Calculated properties

formula & system & theory & remark & Fermi contact term a_iso for ⁶⁷Zn [MHz] & principal value of A(⁶⁷Zn) with the smallest magnitude [MHz] & intermediate-magnitude principal component of the zinc-67 hyperfine interaction [MHz] & zinc-67 principal hyperfine parameter A of largest magnitude [MHz] \\
\hline
amorphous InGaZnO4 of low density (4.75 g/cm³) & Zn atom (neighbours O at 1.85, 1.86 and 2.00 Å; nearest metal Ga at 3.13 Å; 4.3 Å from the defect) at interstitial H (charge 0; as H on metal; nearest metals In at 1.8 Å, Ga at 3.0 Å, Ga at 3.6 Å, Zn at 3.6 Å and Zn at 4.3 Å) & DFT (r2SCAN) & a learned potential made the glass; the structure isn't a minimum in HSE06; the isotropic part lacks core polarization; this form is never the stable one in HSE06 & -15.1 & -11.4 & -14.0 & -19.8 \\